Calculated properties

At the GGA-PBEsol level, W3VCN [Imm2] (+3% biaxial strain in the (010) plane, other dimensions held) (remark: without LO-TO splitting) shows a highest optical phonon frequency at Γ of 697 1/cm.
At the r²SCAN level, MgZn5S4Te2 [Cm] (on the lattice of CdZn5S4Te2) shows a mean distance to the closest neighbouring atom of 2.416 Å and a Mg-site bond length averaged over the 4 nearest neighbours of 2.481 Å.